Compound	Case	Theory	Remark	ΔE_seg, most stable site, referenced to the like site in bulk Al3Sc (negative for binding) [eV]
interstitial H at the Σ11 (113)[1-10] symmetric tilt grain boundary in L12 Al3Sc	with 0.9 solute atoms per square nanometre	PBEsol	not checked against measurements	-0.67